Computed values

At the HSE06 on r2SCAN geometries level, a Zn atom (bonded to 4 O; 2.44 Å from the defect) at interstitial H (charge -1; as a hydroxyl; nearest metals Zn at 2.4 Å, In at 2.6 Å, In at 3.0 Å, Ga at 3.2 Å and Ga at 3.2 Å) in a-InGaZnO4 at a low density of 5.24 g/cm³ (remark: such values missed their lab check; a learned potential made the glass; metals trap two of the electrons, and in HSE06 such forms are almost never as stable as charge +1; includes a lasting rearrangement of the glass) shows a C_Q(⁶⁷Zn) of -25.6 MHz.